{"compound": "single F atom on a freestanding 1H-WSe2 monolayer with one Se vacancy in the top surface", "system": "at the transition state for passing through", "method": "r2SCAN+rVV10", "remark": "bonds of the sheet break open", "height above the mid-plane of the sheet [Å]": -1.32, "QTAIM charge of F [e]": -0.74, "magnetic moment in the PAW sphere of F [μ_B]": 0.06, "d_min(guest F–sheet W) [Å]": 2.02, "maximal single-atom displacement in the host sheet [Å]": 1.10, "strain energy of the sheet [eV]": 3.63}